Cl₆Li₂RbSb (R3̄) by PBEsol => lowest q = 0 optical phonon frequency ν_opt (minus sign if imaginary) 46.21 cm^-1
CdF₆LiRb₂ (Fm3̄m) by r2SCAN => mean density of states in a window of roughly ±0.2 eV centred on E_F 0.729 states/eV per atom
Al₃AsB₄N₆ (R3m), (0001) biaxial strain, ε = +0.8% by PBEsol => mean density of states in a window of roughly ±0.4 eV centred on E_F 0.060 states/eV per atom, E(ε) − E(0) 1.710 meV atom⁻¹, average in-plane stress (tensile positive) 3.782 GPa
Cd₆SSeTe₄ (P3m1) by SCAN => reciprocal of the direction-averaged inverse hole effective mass 0.222 m0